DFT results

## isolated slab with 5 metal-atom layers built from bulk ferroelectric Pca21 ZrO2 in the (111) orientation, P_s along c, 1 × (Cl⁻ on the + face, H⁺ on the − face) adsorbed per cell of area 46 Å²
one-shot HSE06 on r2SCAN+rVV10 orbitals and geometries results
remark: this method missed its lab check; sensitive to the arrangement of H; the k-mesh can miss a band edge
bulk-based ionization potential (IP) of the positive polar face: 8.49 eV
ionization energy (IE) from the bulk VBM at the face with negative polarization charge: 7.21 eV

## isolated slab with 2 metal-atom layers built from bulk ferroelectric Pca21 HfO2 in the (111) orientation, P ∥ c, 4 H2O(ads) per face and 1 H⁺ transferred (+ face → − face) per 45 Å² cell
r2SCAN+rVV10 results
remark: the same calculation in HSE06 missed its lab check; some molecules are loosely bound and turn easily; sensitive to the arrangement of H; the k-mesh can miss a band edge
bulk-based ionization potential (IP) of the positive polar face: 6.13 eV
ionization energy (IE) from the bulk VBM at the face with negative polarization charge: 5.10 eV